DFT results

| Crystal | Space group | Method | Average volume per atom [Å³ per atom] |
|---|---|---|---|
| Cu₂HfSe₂Te | C2/m | HSE06 | 23.5 |
| Sc₃Co₂RhPt₆ | C2/m | SOGGA11 | 15.4 |